Calculated properties

Formula, Case, Theory, Closest Al(ads)–Cu(surf) contact [Å], Shortest adsorbate-surface Al-Al bond length [Å], Closest N(ads)–Al(surf) contact [Å], Closest I(ads)–Al(surf) contact [Å], Length of the Al–N bond in the adsorbed state [Å], Longest C-N bond length in the adsorbate [Å]
Al(Me-amd)I2 adsorbed on Al/Cu-terminated θ-CuAl2(101), "Me-amd: N,N'-dimethylacetamidinate", rev-vdW-DF2, 2.38, 3.09, 1.93, 3.00, 1.96, 1.47